Compound & Space group & Case & Method & Remark & Workfunction [eV] \\
\hline
Ir5Pt & P4/mmm & (110) surface, 7.7 Å film & r2SCAN meta-GGA & - & 5.65 \\
Se1 Ti3 & I$\bar{4}$, no. 82 & (110) slab, 14.2 Å slab & DFT (PBEsol) & - & 3.28 \\
N4 Ti4 V1 & I4/m, no. 87 & (001) slab, 8.4 Å slab & HSE06 hybrid DFT & - & 3.03 \\
Ag3 In1 Mg2 & Cmmm, no. 65 & (010) slab, 13.9 Å slab & HSE06 hybrid DFT & - & 4.21 \\
Mo1 Rh1 Zr6 & I4/mmm, no. 139 & (100) slab, 9.3 Å slab & HSE06 hybrid DFT & - & 3.94 \\
Te4 W3 & - & (10$\bar{1}$1) surface slab, ca. 14 Å thick & DFT-LDA & - & 4.99 \\
Sc4TiIn5 & P4/mmm & (110) surface, 4.4 Å film & HISS & - & 3.72 \\
ordered MoS$_{0.5}$Se$_{1.5}$ & - & Cl atom occupying a Se lattice site (site 2 of 3) in a sheet, 1-in-18 replacement & r2SCAN meta-GGA & doubtful & 4.30 \\